Crystal & Space group & Method & σ_abs/V for a small spherical nanoparticle in water at λ = 400–700 nm [μm²/μm³] & σ_abs/V for a small spherical nanoparticle in water at λ = 700–1350 nm [μm²/μm³] \\
\hline
AuLiSn & P6_3/mmc & r2SCAN & 13 & 4.0 \\
Co3Ti2Y & P4/mmm & r2SCAN & 9.6 & 5.2 \\